crystal, symmetry, case, theory, lattice constant a [Å], density [g/cm³], mean distance to the nearest neighbour [Å], mean distance from the Nb site to its 8 nearest neighbours [Å], experiment
NbO2, Fm-3m, at 6 GPa, DFT (PBEsol), 4.903, 7.040, 2.123, 2.123, "NbO2 (tetragonal, I41/a) at ambient pressure: density = 5.9 g/cm³ (theoretical density)"